1. Sn6GeSi5 [P3m1, No. 156], neutral F_{i}, 36-atom cell, chemical potentials of the pure elements: LDA (remark: doubtful: it includes the strain energy of another functional's geometry) formation energy E_f -2.97 eV
2. Ti4C2GeSn [P-6m2, No. 187], (11-20) facet, 6.2 Å thick film: r2SCAN+rVV10 calculated electronic band gap 0.00 eV